{"formula": "monoclinic ZrO2", "sg": "P2_1/c, #14", "case": "Ti–Mg complex (Ti_Zr–Mg_Zr)", "xc": "r2SCAN", "binding energy (positive if they attract) (Mg_Zr(0) + Ti_Zr(0) → Mg_Zr–Ti_Zr(0)) [eV]": 0.19, "binding energy (positive if they attract) (Mg_Zr(-2) + Ti_Zr(0) → Mg_Zr–Ti_Zr(-2)) [eV]": 0.21, "binding energy (positive if they attract) (Mg_Zr(-2) + Ti_Zr(-1) → Mg_Zr–Ti_Zr(-3)) [eV]": -0.30}
{"formula": "monoclinic HfO2", "sg": "P2_1/c, #14", "case": "Sc–Sc complex (Sc_Hf–Sc_Hf)", "xc": "PBE0", "remark": "the host may rearrange around Sc_Hf–Sc_Hf(+2); the host may rearrange around Sc_Hf(+1)", "binding energy (positive if they attract) (Sc_Hf(+1) + Sc_Hf(+1) → Sc_Hf–Sc_Hf(+2)) [eV]": 1.36}